Calculated properties

r²SCAN predicts that EuBN (Cmcm) has a bulk modulus B of 105 GPa. r2SCAN+rVV10 predicts that AgSnSe2 (R-3m) has a bulk modulus B of 72 GPa. r²SCAN gives CuPdS2 (copper palladium sulfide) (C2/m) a bulk modulus B of 63 GPa. GGA-PBEsol predicts that BaLaPd2Sb2 (barium lanthanum palladium antimonide) (P-3m1) has a bulk modulus B of 70 GPa. r²SCAN predicts that spinel AgInCr4S8 has a bulk modulus B of 88 GPa. r²SCAN gives Pb2La2O7 (lead lanthanum oxide) (Fd-3m) a bulk modulus B of 146 GPa. GGA-PBEsol gives gamma-brass Ni2Zn11 a bulk modulus B of 120 GPa. r2SCAN+rVV10 predicts that Ca4Bi2O9 (P-3c1) has a bulk modulus B of 114 GPa. r²SCAN gives RbFe2P2 (rubidium iron phosphide) (I4/mmm) a bulk modulus B of 41 GPa. r2SCAN+U gives La4Co3O9 (lanthanum cobalt oxide) (Pnma) a bulk modulus B of 114 GPa. r²SCAN gives the Gd-Hg compound GdHg2 (P6/mmm) a bulk modulus B of 68 GPa. r²SCAN gives Hf5Re4Cu (P4/mmm) a bulk modulus B of 189 GPa. r²SCAN gives Tm2GeS (I4_1/amd) a bulk modulus B of 84 GPa. r2SCAN+U gives NiCoV4O12 (C2) a bulk modulus B of 67 GPa. r2SCAN+rVV10 gives CsSb2Se4 (P-1) a bulk modulus B of 22 GPa. r2SCAN+U gives Na12Co4TaO4(CO3)4(PO4)3 (P1) a bulk modulus B of 67 GPa. r²SCAN predicts that NaGaSiO4 (Pna2_1) has a bulk modulus B of 44 GPa. r²SCAN predicts that the Li-Pd-Sn compound Li2PdSn (F-43m) has a bulk modulus B of 72 GPa. r²SCAN gives hexagonal rhodium monoboride a bulk modulus B of 295 GPa. r²SCAN predicts that NbCuSi (niobium copper silicide) (Pnma) has a bulk modulus B of 194 GPa. r²SCAN gives AcN2 (actinium nitride) (C2/c) a bulk modulus B of 102 GPa. r2SCAN+U gives Ca8ZnFe6SnSi16O48 (C2) a bulk modulus B of 111 GPa. r2SCAN+rVV10 predicts that Mg3Hg12FeS16 (magnesium mercury iron sulfide) (I-43m) has a bulk modulus B of 62 GPa. r²SCAN gives Rb24Pb7RuF48 (rubidium lead ruthenium fluoride) (P-1) a bulk modulus B of 24 GPa.